Computed values

[SevenNet-l3i5 (machine-learned potential)] GaAlCu4Y in I-4m2: ΔE_mix vs. I4/mmm YCu4Al2 and I4/mmm YCu4Ga2 = -7.001 meV atom⁻¹